We ran r2SCAN on orthorhombic Sr3GaAlGe2 (Imm2, #44) and found that its average Bader volume per Sr atom is 21.7 Å³, its average Bader volume per Ga atom is 29.2 Å³, its average Bader volume per Al atom is 17.9 Å³ and its average Bader volume per Ge atom is 41.4 Å³.